First-principles data

RbAgScCl6 [C2] by r2SCAN+rVV10 => E_f -1.81 eV per atom
LiCrN2 [Pna21] by r²SCAN => principal EFG component Vzz at the Li site -0.05 ×10²¹ V/m², Li quadrupolar asymmetry parameter ηQ 0.55, magnitude of CQ(Li) 0.051 MHz, max. NQR freq. (Li) 0.027 MHz, principal EFG component Vzz at the Cr site 1.50 ×10²¹ V/m², Cr quadrupolar asymmetry parameter ηQ 0.45
SrAg2RuF8 [P2/m] by r²SCAN => stiffness coefficient c11 70.5 GPa, stiffness coefficient c12 42.5 GPa, stiffness coefficient c13 29.0 GPa, stiffness coefficient c22 104 GPa, stiffness coefficient c23 41.5 GPa, stiffness coefficient c33 73.6 GPa
Tl2Sc2PaSe6 [C2/m] by r2SCAN+rVV10 => average electron effective mass 3.30 m₀
TiNi14Sb [P4/mmm] by r²SCAN => nearest-neighbour Ni–Ni distance 2.44 Å, dNN(Ni–Sb) 2.52 Å, dNN(Ti–Ni) 2.52 Å
HgCdCl2 [R-3m] by r2SCAN+rVV10 shifted to the HSE06 gap => real part of the refractive index at 589 nm with the electric field perpendicular to c 2.31, nc(589 nm) 2.10
Bi2CoTiO6 [Pm] by r2SCAN+U => calculated energy band gap 1.71 eV
CaNpZrO6 [P-31c] by r²SCAN => total magnetic moment per atom 0.11 μB/atom
Ba6Rh2IBr3 [C2/m] by r2SCAN+rVV10 => avg. Bader charge (Ba) 1.18 e, avg. Bader charge (Rh) -1.82 e, avg. Bader charge (I) -0.83 e, avg. Bader charge (Br) -0.88 e
Ba2InZrO6 [P4/mmm] by r²SCAN => absorptive part of the interband relative permittivity at 3 eV 0.06, absorptive part of the interband relative permittivity at 5 eV 0.53
TlPmCdCl6 [P-31c] by r2SCAN+rVV10 => E_f -1.92 eV per atom
FeCo7 [P4/mmm] by r²SCAN => reflectance at 450 nm 54 %, reflectance at 550 nm 64 %, reflectance at 633 nm 64 %, reflectance at 650 nm 64 %